Calculated properties

As dangling bond (back-bonded to two Ga) near the Al2O3/As-terminated GaAs(001) interface, 0.7 Å into the GaAs from interface 1, the upper As-terminated (001) face of GaAs against Al2O3, total charge -1, reaction: As-H + H in a bond of the channel → bare As + H2; DFT-r2SCAN (remark: one path at one site in one model; the bonds that change differ from those named; the H2 is bound to the site; an end point may not be fully relaxed; more than one step, with one saddle converged; not checked against measurements); energy of the transition state relative to the neutral dangling bond alone, H2 in the gas and an electron at the conduction edge of GaAs: 0.13 eV